Simulation summary

Task: estimate the DFT (r2SCAN) result for Au1 La1 Mg1 Si2 in I-4m2, #119.
Answer: product of resistivity and electron mean free path along the least favourable axis 32.1 ×10⁻¹⁶ Ω m²

Q: What does DFT (r2SCAN) give for Au1 Sc4 Zn3 in P4/mmm, #123?
A: The product of resistivity and electron mean free path along the least favourable axis is 17.3 ×10⁻¹⁶ Ω m².

Q: What does DFT (r2SCAN) give for Y8Ir in P-62m?
A: The product of resistivity and electron mean free path along the least favourable axis is 89.3 ×10⁻¹⁶ Ω m² and the degree of spin polarization of the current is 15 %.

Q: What does DFT (r2SCAN) give for RbGa7 in R-3m?
A: The product of resistivity and electron mean free path along the least favourable axis is 248 ×10⁻¹⁶ Ω m².

Task: estimate the DFT (r2SCAN) result for As3 Fe4 Ge1 in Pm, #6.
Answer: product of resistivity and electron mean free path along the least favourable axis 59.1 ×10⁻¹⁶ Ω m²

Task: estimate the DFT (r2SCAN) result for Au2 Mg6 Pt1 in Immm, #71.
Answer: product of resistivity and electron mean free path along the least favourable axis 12.3 ×10⁻¹⁶ Ω m²

Q: What does DFT (r2SCAN) give for Ga2 Hf2 Ir1 in P4/mnc, #128?
A: The product of resistivity and electron mean free path along the least favourable axis is 111 ×10⁻¹⁶ Ω m².

Q: What does r2SCAN+rVV10 give for Ba1 Mg1 Pd1 in Cmcm, #63?
A: The product of resistivity and electron mean free path along the least favourable axis is 33.2 ×10⁻¹⁶ Ω m².

Q: What does DFT (r2SCAN) give for Hf4Ru5Sn in P4/mmm?
A: The product of resistivity and electron mean free path along the least favourable axis is 500 ×10⁻¹⁶ Ω m².

Q: What does DFT (r2SCAN) give for Ba2 Ni1 Zn6 in P-3m1, #164?
A: The product of resistivity and electron mean free path along the least favourable axis is 20.8 ×10⁻¹⁶ Ω m².

Q: What does DFT (r2SCAN) give for ScTi2Pt2In3 in Amm2?
A: The product of resistivity and electron mean free path along the least favourable axis is 41.0 ×10⁻¹⁶ Ω m².

Task: estimate the DFT (r2SCAN) result for Ag1 In3 La1 Pt2 Y2 in Amm2, #38.
Answer: product of resistivity and electron mean free path along the least favourable axis 42.1 ×10⁻¹⁶ Ω m²